Calculated properties

crystal & space group & system & theory & result \\
\hline
BiSb3Se2Te4 & Cm & neutral Sb-on-Te antisite (site 2 of 4), 30-atom cell & PBE+D3 & calculated occupied-unoccupied gap 0.000 eV \\
hexagonal GST147 & - & - & rev-vdW-DF2 & calculated occupied-unoccupied gap 0.107 eV \\
ordered GeS₁.₇₅Se₀.₂₅ & P3m1, #156 & substitutional phosphorus impurity at the sulfur site (site 2 of 7), with 14.3% phosphorus & LDA & calculated occupied-unoccupied gap 0.000 eV \\
Ca2Sn & Pnma & - & SCAN & calculated occupied-unoccupied gap 0.046 eV \\
A-site-ordered perovskite calcium copper titanium oxide & - & substitutional iron impurity at the titanium site, with 12.5% iron & PBE & calculated occupied-unoccupied gap 0.000 eV \\
Hf2ZrTiO8 & C222 & N substituting for O (next to 1 Hf, 1 Ti and 1 Zr), 1 in 32 & HSE06 & calculated occupied-unoccupied gap 2.375 eV; total spin magnetic moment of the cell 1 Bohr magnetons; maximum local spin moment 0.600 Bohr magnetons \\
zinc-blende GaSb & F-43m & - & RPBE & calculated occupied-unoccupied gap 0.000 eV \\
MoSeTe & P6̄m2, #187 & neutral missing selenium atom, 24 atoms per supercell & r2SCAN+rVV10 & calculated occupied-unoccupied gap 0.087 eV \\
ordered In₀.₅Ga₀.₅As₀.₅Sb₀.₅ & P3m1, #156 & substitutional selenium impurity at the antimony site, 1 in every 9 substituted & PBE+D3(BJ) & calculated occupied-unoccupied gap 0.000 eV \\
Au₂P₃ & C2/m, #12 & substitutional arsenic impurity at the phosphorus site (3-fold site), with 8.33% arsenic & HSE06 & calculated occupied-unoccupied gap 0.153 eV \\
InGa₂PAs₂ & P3m1, #156 & substitutional lead impurity at the indium site, 1 in every 4 substituted & AM05 & calculated occupied-unoccupied gap 0.000 eV \\
InAl2As2Sb & Imm2 & neutral As vacancy (next to 2 Al and 2 In), 30-atom cell & LDA & calculated occupied-unoccupied gap 0.000 eV \\
InGaN2 & P3m1 & Cd substituting for Ga (site 3 of 3), 1 in 9 & PBE & calculated occupied-unoccupied gap 0.000 eV \\
PbSb₄Te₇ & P3̄m1, #164 & neutral antisite antimony on the tellurium sublattice (site 1 of 4), 36 atoms per supercell & LDA & calculated occupied-unoccupied gap 0.000 eV \\
antiperovskite Ti₃TlN & - & - & PBEsol & calculated occupied-unoccupied gap 0.000 eV \\
ordered Ge₀.₅Si₀.₅O₂ & P2₁, #4 & neutral missing silicon atom, 24 atoms per supercell & HSE06@PBE & calculated occupied-unoccupied gap 2.443 eV; total spin magnetic moment of the cell 4 Bohr magnetons; maximum local spin moment 0.592 Bohr magnetons \\